r²SCAN gives the GeY2Zn3 (0 1 1) surface (Pmc2_1, #26) a DFT-r2SCAN adsorption energy of atomic nitrogen of -1.58 eV.
r²SCAN+rVV10 gives BiLa2 (I4/mmm, #139) a total magnetic moment per atom of 0.31 μB per atom.
r²SCAN+rVV10 gives Cd2HgS2Se (Imm2, #44) a mass per unit volume of 5.99 g/cm3, a ΔE vs. competing phases of 31 meV/atom and an E_coh per atom of 2.62 eV atom⁻¹.
DFT-LDA predicts that NTi2Zn MAX phase has a total magnetic moment per atom of 0.00 μB per atom.